Simulation summary

formula, space group, case, theory, remark, result
Si-C bond breaking by HF2⁻ in the water-solvated Si(CH3)2(OH)-CH3 cluster model of a low-permittivity organosilicate, -, "3 further explicit waters, etchant at 1 mol/L, an alternative to the lowest path found, dissociative path", LC-ωPBE-D3(BJ)/SMD//B3LYP-D4, "this method missed its lab check; rough, as a constrained structure stands in for a saddle", Gibbs energy barrier at 25 °C (largest rise from the reactants or any minimum reached first) 180.1 kJ/mol
the reaction C2H6* → 2 CH3* on Ir(111), -, -, harmonic transition-state theory on rev-vdW-DF2, "this method missed its lab check on barriers; only an estimate, as no saddle converged", "log10 of the forward rate constant in s⁻¹ (200 °C) -7.5; log10 of the forward rate constant in s⁻¹ (300 °C) -4.4; log10 of the forward rate constant in s⁻¹ (400 °C) -2.2; log10 of the backward rate constant in s⁻¹ (300 °C, per site at unit coverages) -4.6; log10 of the reaction probability per collision from the gas (300 °C) -16.3"
4H-SiC (P63mc) with Al on 0.781% of the Si sites (3.8×10²⁰ cm⁻³), -, "periodic array of neutral dopants, site beside 4 C (hexagonal), at the undoped r2SCAN lattice, site symmetry 3m, no spin-orbit coupling", r2SCAN, "the same calculation in HSE06 missed its lab check; another form is close in energy, and other methods may prefer it", optical effective mass of the holes 1.24 m_e; unscreened plasma energy 0.649 eV
hexagonal Ti, P63/mmc, "randomly placed Si atoms on Ti sites, defect-to-lattice-site ratio 3.1:100", PBEsol, -, shortest distance from Si to the nearest Si 2.97 Å; shortest distance from Si to the nearest Ti 2.66 Å; shortest distance from Ti to the nearest Ti 2.71 Å
perovskite SrTiO3 with 3 Ba for Sr in 4 formula units, -, "lowest arrangement found, (110) film at -2% biaxial strain, space group Pmm2, pseudocubic axes a ≤ b, single domain at 0 K and fixed strain", r2SCAN+rVV10 with PBEsol's Born charges and ε∞, "this method missed its lab check; for one orientation of the dopants; the cell is polar, so this may be a frozen ferroelectric's response; r2SCAN+rVV10 missed a lab check of how strain shifts anatase's soft mode; omits the quantum motion that keeps real SrTiO3 non-polar", "polarization induced by 1 MV/cm (normal to the film, in the softer sense) 4.77 μC/cm²; energy density stored at 1 MV/cm (normal to the film, in the softer sense) 2.53 J/cm³"
gaseous In(SH), -, name: (sulfanyl)indium, ωB97M-V//ωB97X-D3(BJ), -, In 5p share of the extra electron's orbital in the relaxed anion 97 %; root-mean-square radius of the extra electron's orbital in the relaxed anion 2.7 Å
transition state of the gas-phase reaction Si(CH3)3(N(CH3)2) + Si(OH)3(Si(OH)3) → Si(CH3)3(Si(OH)3) + Si(OH)3(N(CH3)2), -, "singlet path; second reactant: a molecular model of an oxygen vacancy, which is an Si-Si bond; surface modeled: silica", ωB97X-D3(BJ), -, Si-N distance (forming bond) 1.85 Å; Si-N Mayer bond order (forming bond) 0.78
SiH3(NEt2) adsorbed on bare Ru(0001), -, "coverage 0.99 per nm², reacted: split into SiC4H10N (on Ru) and 3 × H (on Ru), 2 Si-H and 1 C-H bonds opened", rev-vdW-DF2, -, shortest bond from adsorbate Si to surface Ru 2.35 Å
Σ15 (5-12)[11-2] symmetric tilt grain boundary in bcc Mo, -, -, LAK + Landauer transport, the same calculation in r2SCAN missed its lab check, specific resistance 0.959 fΩ m²; mean electron reflection probability 53.0 %; Landauer conductance per area 0.5524 ×10¹⁵ S/m²
"a-SiN:H ([H] = 20 at.%, cell composition Si44N62H26)", -, "one H2O molecule, one amorphous cell, at the diffusion path's bottleneck, nearest atom 0.62 Å from its center in the gas-free matrix, minimum penetrant–matrix distance H–H 1.40 Å", transition-state theory on r2SCAN+rVV10, "not checked against measurements; the glass is a bond-switching model; may hold only below about 10^1 Pa; for the intact gas, which may also react with the glass; uncertain by an order of magnitude or more; a real film may be far more permeable", "log10 of the permeability in mol/(m s Pa) (that cell's, dilute gas, 25 °C) -44.0"
single gas-phase pair of neutral Br and Sr atoms, -, "pair energy minus the sum of the isolated-atom energies, lowest state found", scalar-relativistic MP2, not checked against measurements, interaction energy (0.8 Å apart) 412.3 eV; interaction energy (0.9 Å apart) 270.4 eV; interaction energy (1 Å apart) 182.0 eV; interaction energy (1.1 Å apart) 123.7 eV; interaction energy (1.2 Å apart) 85.10 eV; interaction energy (1.3 Å apart) 59.41 eV
beta-Si3N4, -, "rhodium on the silicon site, charge state +1", r2SCAN, -, Bader charge of Si (mean over 2 atoms 3.2 Å from the defect's centre) 3.08 e; Bader charge of N (mean over 2 atoms 3.3 Å from the defect's centre) -2.31 e; Bader charge of N (mean over 2 atoms 4.0 Å from the defect's centre) -2.30 e
a-InGaZnO (In:Ga:Zn = 1:1:2), -, "O atom (bonded to 2 In and 2 Zn; to 2 In and 1 Zn without the defect; 2.89 Å from the defect) at an O vacancy (charge +2; the missing O was bonded to 2 In and 2 Zn; nearest metals Zn at 2.0 Å, In at 2.4 Å, In at 2.4 Å, Zn at 3.0 Å and Ga at 3.4 Å)", LAK on r2SCAN geometries, such values missed their lab check; a learned potential made the glass; includes a lasting rearrangement of the glass, quadrupole coupling C_Q of ¹⁷O -2.19 MHz
gas-phase dissociative ionization e⁻ + BMeI2 → BMeI⁺ + I + 2 e⁻, -, -, B2GP-PLYP-D3(BJ)//ωB97X-D3(BJ), not checked against measurements, thermochemical threshold energy at 0 K 9.94 eV
gaseous SiH(NH2), -, name: amidohydridosilicon, binary-encounter-Bethe (BEB) theory on Hartree-Fock orbitals with an ωB97M-V threshold, not checked against measurements, total electron-impact ionization cross section at 10 eV 0.326 Å²; total electron-impact ionization cross section at 12 eV 0.889 Å²; total electron-impact ionization cross section at 15 eV 1.89 Å²; total electron-impact ionization cross section at 20 eV 3.35 Å²; total electron-impact ionization cross section at 30 eV 5.29 Å²; total electron-impact ionization cross section at 50 eV 6.53 Å²
adsorbed ZrBr4 on bare Cu(111), -, "undissociated, 1.14 molecules/nm²", r2SCAN+rVV10, -, deformation energy of the surface 0.26 eV; deformation energy of the adsorbate 2.47 eV; interaction energy of the deformed adsorbate and surface -4.70 eV; nonlocal dispersion term of the adsorption energy -0.87 eV; zero-point energy change on adsorption 0.00 eV; highest harmonic wavenumber of the adsorbate 283 cm-1
α-quartz SiO2, P3221, "interstitial nitrogen atom, charge -2, spin 1/2, about C1 symmetry, nucleus: O with 2 Si at 1.59 to 1.62 Å, 3.1 Å from the atom with the most spin", HSE06, this charge is never the stable one, principal ¹⁷O hyperfine value (smallest in size) -2.31 MHz; principal ¹⁷O hyperfine value (middle in size) -2.37 MHz; principal ¹⁷O hyperfine value (largest in size) -4.58 MHz; core-polarization part of the isotropic ¹⁷O hyperfine coupling 0.33 MHz
4H-SiC, P63mc, "Ni on Si's site, 4H polytype, hexagonal (h) Si site, charge -1, 3 unpaired electrons, no free-carrier scattering, averaged over directions", HSE06 (partly with r2SCAN force constants) + T-matrix and Boltzmann transport, "the same calculation in r2SCAN missed its lab check on dopants that give free carriers; the defect's scattering is probably a little low; leaves out scattering by the defect's spin or reorientation; from a small supercell, whose images affect the defect strongly", lattice thermal conductivity at 300 K (1e17 defects/cm³) 470 W/(m K); lattice thermal conductivity at 300 K (1e18 defects/cm³) 459 W/(m K); lattice thermal conductivity at 300 K (1e19 defects/cm³) 390 W/(m K); lattice thermal conductivity at 300 K (1e20 defects/cm³) 235 W/(m K); lattice thermal conductivity at 300 K (1e21 defects/cm³) 108 W/(m K)
a-InGaZnO (In:Ga:Zn = 4:2:3), -, "O atom (neighbours Zn at 1.89 Å (which has 4 O), Zn at 2.00 Å (4 O), In at 2.11 Å (4 O), In at 2.35 Å (6 O); 3.77 Å from the defect) at an O vacancy holding one H (charge 0; as H on metal; the missing O was bonded to 2 In and 1 Zn; nearest metals In at 1.8 Å, Zn at 2.0 Å, In at 2.2 Å, In at 3.5 Å and Ga at 3.5 Å)", LAK on r2SCAN geometries, not checked against measurements; a learned potential made the glass; it may ionize in a larger cell; this form is never the stable one in HSE06, isotropic ¹⁷O hyperfine coupling -63.8 MHz; principal ¹⁷O hyperfine value (smallest in size) -52.4 MHz; principal ¹⁷O hyperfine value (middle in size) -52.6 MHz; principal ¹⁷O hyperfine value (largest in size) -86.5 MHz
uncoated TiN(100) substrate, -, "ordered monolayer of the thiol C18H38S (R-SH → RS* + ½ H2, R = octadecyl), 2-molecule cell, 3.2 molecules/nm²", rev-vdW-DF2, not checked against measurements, "reaction energy per molecule (from the uncoated surface and the gas, negative if favourable) -2.64 eV; reaction energy per area (from the uncoated surface and the gas, negative if favourable) -8.4 eV/nm²; work function of the uncoated surface 3.19 eV"
clean Ge(001)-(2×1), -, "reaction AsH2C(CH3)3(g) → AsHC(CH3)3* + H* (dissociative adsorption) at the two atoms of one dimer (bare Ge and bare Ge), periodic surface cell, 2.56 nm²", r2SCAN+rVV10, -, zero-point correction to the activation barrier (from the adsorbed state) -0.08 eV; zero-point correction to the transition-state energy (relative to the separated reactants) -0.06 eV; zero-point correction to the adsorption energy before reaction 0.02 eV; zero-point correction to the reaction energy (from the separated reactants to the product) 0.01 eV
crystalline Ga(C6H15N)Br3 (C6H15N SMILES: CCN(CC)CC), -, "molecular crystal, space group Pna21, 4 formula units per primitive cell, hypothetical packing copied from the Al analogue, an ordered model of a disordered crystal", r2SCAN-D4//rev-vdW-DF2, the same calculation in rev-vdW-DF2 missed its lab check on differences between like compounds, static sublimation energy (no vibrations) 104.8 kJ/mol; sublimation enthalpy at 298 K (estimated as the static energy minus 2RT) 99.8 kJ/mol; D4 dispersion part of the static sublimation energy 53.5 kJ/mol
sinoite (Si2ON2), -, interstitial titanium atom, r2SCAN, the spin is unsure; a lower state may be missing; the guest may have taken a host atom's site, unpaired electrons (charge -2) 0.0
gas-phase dissociative electron attachment e⁻ + GeMeF2 → GeMeF + F⁻, -, -, B2GP-PLYP-D3(BJ)//ωB97X-D3(BJ), not checked against measurements, thermochemical threshold energy at 0 K 0.52 eV